DFT results

the gas-phase reaction SiH(CH3)3 → SiH(CH3)2 + CH3 was studied in ωB97M-V//PBE0-D3(BJ) (remark: not checked against measurements), where its reaction enthalpy at 298 K equals 390.3 kJ/mol.
Within CCSD(T)//PBE0-D3(BJ), the gas-phase reaction AlCpI2 → AlCp + I2 (remark: not checked against measurements) is found to have a reaction enthalpy at 298 K of 306.1 kJ/mol.
Within r2SCAN-D4//PBE0-D3(BJ), the gas-phase reaction GaMe3 + NH3 → GaMe2(NH2) + CH4 (remark: not checked against measurements) is found to have a reaction enthalpy at 298 K of -67.5 kJ/mol.
Within r2SCAN-D4//PBE0-D3(BJ), the gas-phase reaction InMe2(OiPr) + NH3 → InMe(NH2)(OiPr) + CH4 (remark: not checked against measurements) is found to have a reaction enthalpy at 298 K of -33.0 kJ/mol.